Simulation summary

1. tetragonal Ni5S2Sn [I4/mmm]: N12 density of states N(E) averaged over approximately EF ± 0.2 eV 0.679 states/eV per atom